DFT results

- Cu(OH)F (copper(II) hydroxyfluoride) (space group P2<sub>1</sub>/c), (0 1 0) slab, CuF-terminated, with OH beneath, from the bulk band edges: r²SCAN+rVV10 E<sub>vac</sub> − E<sub>CBM</sub> 4.91 eV
- BaCo<sub>2</sub>V<sub>2</sub>O<sub>8</sub> (barium cobalt vanadate) (space group I4<sub>1</sub>/acd), (1 1 0) slab, terminated by a half layer of Ba<sub>2</sub>Co<sub>2</sub>, with 2 O beneath, from the bulk band edges: r²SCAN+U E<sub>vac</sub> − E<sub>CBM</sub> 2.59 eV
- Er(OH)<sub>3</sub> (erbium trihydroxide) (space group P6<sub>3</sub>/m), (11-20) slab, terminated by 2 H, with O and O beneath, from the bulk band edges: r2SCAN (remark: 4f levels left out) E<sub>vac</sub> − E<sub>CBM</sub> 1.40 eV
- Ba<sub>2</sub>CaTe<sub>3</sub> (space group P-3m1), (10-11) slab, terminated by a half layer of Ca, with Te beneath, from the bulk band edges: HSE06 E<sub>vac</sub> − E<sub>CBM</sub> 2.39 eV
- Sc<sub>3</sub>GaO<sub>6</sub> (space group R-3), (10-11) slab, terminated by a half layer of Sc, with O and ScO<sub>2</sub> beneath, from the bulk band edges: r2SCAN E<sub>vac</sub> − E<sub>CBM</sub> 1.04 eV
- MgCl2·H2O (space group Pnma), (102) surface, ending in half a plane of Cl over Cl, from the bulk band edges: r²SCAN+rVV10 E<sub>vac</sub> − E<sub>CBM</sub> 2.03 eV
- K2PO3F (space group Pnma), (101) surface, ending in F over F, from the bulk band edges: r2SCAN E<sub>vac</sub> − E<sub>CBM</sub> 0.94 eV
- brannerite-type zinc metavanadate, (2 0 1) slab, O-terminated, with O beneath, from the bulk band edges: HSE06 E<sub>vac</sub> − E<sub>CBM</sub> 5.65 eV
- AgGaSeS (space group Cc), (1 1 -1) slab, Se-terminated, with Ga beneath, from the bulk band edges: HSE06 E<sub>vac</sub> − E<sub>CBM</sub> 4.40 eV
- La<sub>2</sub>BiCuS<sub>5</sub> (space group Pnma), (0 0 1) slab, Cu-terminated, with S beneath, from the bulk band edges: HSE06 E<sub>vac</sub> − E<sub>CBM</sub> 3.81 eV
- Zr<sub>2</sub>TiSe<sub>6</sub> (space group C2/m), (2 0 -1) slab, terminated by 3 Se, with Zr<sub>2</sub>Ti beneath, from the bulk band edges: r²SCAN+rVV10 E<sub>vac</sub> − E<sub>CBM</sub> 5.50 eV
- Y<sub>2</sub>Mn<sub>2</sub>O<sub>7</sub> (space group Fd-3m), (2 1 1) slab, terminated by a half layer of YMn, with 2 O beneath, from the bulk band edges: r²SCAN+U E<sub>vac</sub> − E<sub>CBM</sub> 4.54 eV
- CaYCuSe3 (space group Cmcm), (001) surface, ending in half a plane of CaCuSe over Se, from the bulk band edges: HSE06 E<sub>vac</sub> − E<sub>CBM</sub> 3.78 eV
- K<sub>2</sub>TiF<sub>5</sub> (space group Pnma), (0 0 1) slab, K-terminated, with 2 F, K and 2 F beneath, from the bulk band edges: r²SCAN+U E<sub>vac</sub> − E<sub>CBM</sub> 0.98 eV
- In<sub>3</sub>AlSb<sub>4</sub> (space group P-43m), (2 1 0) slab, terminated by a half layer of In, with Sb beneath, from the bulk band edges: HSE06 E<sub>vac</sub> − E<sub>CBM</sub> 3.93 eV
- Zn<sub>2</sub>SnSiP<sub>4</sub> (space group I-4), (1 0 1) slab, terminated by a half layer of Zn, with P beneath, from the bulk band edges: r2SCAN E<sub>vac</sub> − E<sub>CBM</sub> 3.71 eV
- K<sub>2</sub>HgO<sub>2</sub> (space group I4/mmm), (0 0 1) slab, K-terminated, with O beneath, from the bulk band edges: r2SCAN E<sub>vac</sub> − E<sub>CBM</sub> 0.68 eV
- KNaNdNbO<sub>5</sub> (space group P4/nmm), (1 0 1) slab, Na-terminated, with 2 O beneath, from the bulk band edges: r2SCAN (remark: 4f levels left out) E<sub>vac</sub> − E<sub>CBM</sub> 0.61 eV
- 1T-ZrS2 (space group P-3m1), (0001) surface, ending in S over Zr, from the bulk band edges: HSE06 E<sub>vac</sub> − E<sub>CBM</sub> 5.19 eV
- CuHgSCl (space group Pmma), (010) surface, ending in HgS over CuCl, from the bulk band edges: HSE06 E<sub>vac</sub> − E<sub>CBM</sub> 3.38 eV
- AsPO5 (space group P212121), (001) surface, ending in 2 O over As, from the bulk band edges: HSE06 E<sub>vac</sub> − E<sub>CBM</sub> 6.72 eV
- SbB2O4F (space group P32), (10-10) surface, ending in F over O and SbB, from the bulk band edges: r2SCAN E<sub>vac</sub> − E<sub>CBM</sub> 3.19 eV
- BaSr<sub>3</sub>O<sub>4</sub> (space group Pm-3m), (1 0 0) slab, BaSrO<sub>2</sub>-terminated, with Sr<sub>2</sub>O<sub>2</sub> beneath, from the bulk band edges: r2SCAN E<sub>vac</sub> − E<sub>CBM</sub> -0.16 eV
- Heusler Ru<sub>2</sub>CrGe, (1 1 1) slab, Ge-terminated, with Ru beneath, from the bulk band edges: r2SCAN E<sub>vac</sub> − E<sub>CBM</sub> 4.43 eV